Computed values

- Si(100)-(2×1), with one Cl on each dimer atom, one impact of a neutral 50 eV Ar atom, incident at 30° from the normal, on a line that passes 1.19 Å from Cl 1.9 Å above the top and 1.03 Å from Si 1.2 Å below the top, slab at 0 K, depths below the host's highest atom, negative above it: r²SCAN molecular dynamics (remark: one trajectory, not a mean) potential energy gain after 0.8 fs -0.01 eV, potential energy gain after 5 fs 0.06 eV, potential energy gain after 9.2 fs 0.79 eV, potential energy gain after 13.5 fs 4.49 eV, potential energy gain after 18 fs 11.74 eV, potential energy gain after 19 fs 12.44 eV
- initially bare Mo(110), then modified (added Cl: 7.2 per nm²), recoil ejection of MoCl from the surface, kick along the outward normal to the group MoCl as a whole with ligands that it shared with its neighbours, which has 10 Mo-Mo, 1 Mo-Cl and 2 Cl-Mo bonds to the surface and whose Mo lies 1.90 Å below the highest atom, 0.84 nm² cell at 0 K, one trajectory after a recoil of 10.42 eV: r²SCAN molecular dynamics potential energy gain after 14.59 fs 1.32 eV, potential energy gain after 30 fs 3.19 eV, potential energy gain after 44.56 fs 3.79 eV, potential energy gain after 67.12 fs 5.25 eV, potential energy gain after 88.94 fs 6.34 eV, potential energy gain after 115.12 fs 7.37 eV
- amorphous HfO2 initially with 6.7 OH per nm², after 5.0 per nm² of the OH were replaced with F, recoil ejection of HfF from the surface, 17.33 eV recoil of HfF as a whole along the outward surface normal, with 3 Hf-O and 2 Hf-F bonds to the surface and Hf 1.91 Å below the highest atom, 1.19 nm² cell, 0 K, single trajectory: r²SCAN molecular dynamics (remark: a learned potential made the glass) potential energy gain after 13.3 fs 1.59 eV, potential energy gain after 26.8 fs 4.19 eV, potential energy gain after 41.8 fs 6.81 eV, potential energy gain after 64.3 fs 9.22 eV, potential energy gain after 94.3 fs 11.85 eV, potential energy gain after 130.3 fs 12.04 eV